Computed values

At the DFT (r2SCAN) level, zincblende Sn$_{0.5}$Ge$_{0.5}$ (-3% (001) biaxial strain) shows a volume of 27.7 Å³ per atom.
At the PBEsol on HSE06 bands + spin-orbit coupling level, zincblende gallium arsenide (-1% (001) biaxial strain) shows an electron mobility at 300 K (mean over directions) of 8863 cm²/(V s), an electron mobility at 300 K (in the strained plane, on average) of 8941 cm²/(V s), an electron mobility at 300 K (normal to the strained plane) of 8708 cm²/(V s), a hole mobility at 300 K (mean over directions) of 572.8 cm²/(V s), a hole mobility at 300 K (in the strained plane, on average) of 641.4 cm²/(V s) and a hole mobility at 300 K (normal to the strained plane) of 435.8 cm²/(V s). Experiment gives unstrained GaAs (F-43m) a hole mobility of 400 cm²/(V s) (bulk). Experiment gives unstrained GaAs (cubic, F-43m) an electron mobility of 8500 cm²/(V s) (300 K).
According to DFT (r2SCAN), TiZrHfN$_{3}$ in #107 has a density of states within about 0.2 eV of the Fermi level of 0.334 states/eV per atom, a Drude plasma energy (mean over directions) of 6.807 eV, a Drude plasma energy (in the basal plane) of 7.856 eV, a Drude plasma energy (along c) of 3.950 eV, a resistivity times mean free path, ρλ (mean over directions) of 8.331 10⁻¹⁶ Ω m² and a resistivity times mean free path, ρλ (in the basal plane) of 6.492 10⁻¹⁶ Ω m².
According to PET-OMat-S (machine-learned potential), LiBeAs in P4/nmm has a mean lattice thermal conductivity at 300 K of 7.747 W/(m K), a lattice thermal conductivity across the c axis at 300 K of 9.535 W/(m K), a lattice thermal conductivity along the c axis at 300 K of 4.170 W/(m K) and a mean lattice thermal conductivity at 300 K with a single isotope of each element of 7.761 W/(m K).